Computed values

sodium yttrium copper phosphide (NaYCu₂P₂) (P-3m1, No. 164) / r²SCAN / nearest neighbours (Cu–P) 2.29 Å / nearest neighbours (Y–P) 2.92 Å / nearest neighbours (Na–Cu) 3.05 Å